PBEsol run on Ag2HgI4 (space group P-42m) finished: second-order elastic constant C13 = 14.36 GPa, second-order elastic constant C33 = 21.35 GPa, second-order elastic constant C44 = 10.11 GPa, VRH Poisson's ratio = 0.328, v_L (polycrystal) = 1.992 km/s, polycrystalline transverse sound velocity = 1.007 km/s
LDA run on RbCsSc2Se4 (space group P-6m2) finished: second-order elastic constant C13 = 29.19 GPa, second-order elastic constant C33 = 97.03 GPa, second-order elastic constant C44 = 31.19 GPa, VRH Poisson's ratio = 0.251, v_L (polycrystal) = 4.209 km/s, polycrystalline transverse sound velocity = 2.427 km/s
PBEsol run on Cd8SeTe7 (space group P-42m) finished: second-order elastic constant C13 = 36.80 GPa, second-order elastic constant C33 = 53.84 GPa, second-order elastic constant C44 = 19.98 GPa, VRH Poisson's ratio = 0.349, v_L (polycrystal) = 3.251 km/s, polycrystalline transverse sound velocity = 1.564 km/s
PBEsol run on BeCu2Br4 (space group I-42m) finished: second-order elastic constant C13 = 26.86 GPa, second-order elastic constant C33 = 45.18 GPa, second-order elastic constant C44 = 20.94 GPa, polycrystalline transverse sound velocity = 1.690 km/s, Debye temperature (elastic) = 198.0 K